Calculated properties

Calculations on the 193Ir Mössbauer resonance in Sc₆IrGe₂ (#189) with DFT (r2SCAN) yield a Mössbauer quadrupole splitting of iridium of 2.25 mm/s, an Ir-site Vzz of 14.6 ×10²¹ V/m² and an EFG asymmetry (Ir) of 0.00. Calculations on the 197Au Mössbauer resonance in Mg₃Au₄In (#123) with DFT (r2SCAN) yield a Mössbauer quadrupole splitting of gold of 0.14 mm/s, an Au-site Vzz of 1.34 ×10²¹ V/m² and an EFG asymmetry (Au) of 0.27. With DFT (r2SCAN), we obtain for the 197Au Mössbauer resonance in Zr₃Au₂Zn₇ (#166) a Mössbauer quadrupole splitting of gold of -0.75 mm/s, an Au-site Vzz of -7.07 ×10²¹ V/m² and an EFG asymmetry (Au) of 0.00. Calculations on the 193Ir Mössbauer resonance in Mg₃Ir₂CuIn₃ (#189) with DFT (r2SCAN) yield a Mössbauer quadrupole splitting of iridium of 0.12 mm/s, an Ir-site Vzz of 0.78 ×10²¹ V/m² and an EFG asymmetry (Ir) of 0.00. With DFT (r2SCAN), we obtain for the 197Au Mössbauer spectrum of Ba2AuZnSn2 (P-6m2) a Mössbauer quadrupole splitting of gold of 3.02 mm/s, an Au-site Vzz of 28.5 ×10²¹ V/m² and an EFG asymmetry (Au) of 0.00. With DFT (r2SCAN), we obtain for the 193Ir Mössbauer spectrum of YIrH5 (Immm) a Mössbauer quadrupole splitting of iridium of 5.95 mm/s, an Ir-site Vzz of 38.3 ×10²¹ V/m² and an EFG asymmetry (Ir) of 0.20. With r2SCAN+rVV10, we obtain for the 197Au Mössbauer spectrum of NaPbAuS2 (P2/c) a Mössbauer quadrupole splitting of gold of -6.31 mm/s, an Au-site Vzz of -59.3 ×10²¹ V/m² and an EFG asymmetry (Au) of 0.12. With DFT (r2SCAN), we obtain for the 193Ir Mössbauer resonance in La₄RhIr₂ (#12) a Mössbauer quadrupole splitting of iridium of -3.64 mm/s, an Ir-site Vzz of -23.6 ×10²¹ V/m² and an EFG asymmetry (Ir) of 0.07. Calculations on the 197Au Mössbauer resonance in Ca₈AuBi₅ (#82) with r2SCAN+rVV10 yield a Mössbauer quadrupole splitting of gold of -0.49 mm/s, an Au-site Vzz of -4.63 ×10²¹ V/m² and an EFG asymmetry (Au) of 0.00. Calculations on the 197Au Mössbauer spectrum of BaPtAuIn (R3m) with DFT (r2SCAN) yield a Mössbauer quadrupole splitting of gold of 2.81 mm/s, an Au-site Vzz of 26.5 ×10²¹ V/m² and an EFG asymmetry (Au) of 0.00. Calculations on the 193Ir Mössbauer spectrum of YNiIrGe2 (P4/nmm) with DFT (r2SCAN) yield a Mössbauer quadrupole splitting of iridium of 1.31 mm/s, an Ir-site Vzz of 8.48 ×10²¹ V/m² and an EFG asymmetry (Ir) of 0.00. Calculations on the 193Ir Mössbauer resonance in MgRh₂Ir (#65) with DFT (r2SCAN) yield a Mössbauer quadrupole splitting of iridium of 0.89 mm/s, an Ir-site Vzz of 5.37 ×10²¹ V/m² and an EFG asymmetry (Ir) of 0.71. With DFT (r2SCAN), we obtain for the 193Ir Mössbauer resonance in Nb₂Ni₂Ir (#127) a Mössbauer quadrupole splitting of iridium of 3.49 mm/s, an Ir-site Vzz of 22.6 ×10²¹ V/m² and an EFG asymmetry (Ir) of 0.00. Calculations on the 197Au Mössbauer resonance in Fe₂PtAu (#47) with DFT (r2SCAN) yield a Mössbauer quadrupole splitting of gold of -0.91 mm/s, an Au-site Vzz of -8.26 ×10²¹ V/m² and an EFG asymmetry (Au) of 0.51. Calculations on the 197Au Mössbauer resonance in AuSc₃N₂ (#194) with DFT (r2SCAN) yield a Mössbauer quadrupole splitting of gold of -2.77 mm/s, an Au-site Vzz of -26.1 ×10²¹ V/m² and an EFG asymmetry (Au) of 0.00. Calculations on the 197Au Mössbauer spectrum of TiRhPtAu (I-4m2) with DFT (r2SCAN) yield a Mössbauer quadrupole splitting of gold of -1.98 mm/s, an Au-site Vzz of -18.7 ×10²¹ V/m² and an EFG asymmetry (Au) of 0.00.